Simulation summary

gaseous WHCl5 (name: pentachlorohydridotungsten) was studied in ωB97M-V//ωB97X-D3(BJ), where its W 5d contribution to the orbital occupied by the extra electron at the optimized anion geometry equals 67 %, its Cl 3p contribution to the orbital occupied by the extra electron at the optimized anion geometry equals 30 % and its √⟨r²⟩ of the excess-electron orbital at the anion's equilibrium structure equals 1.7 Å.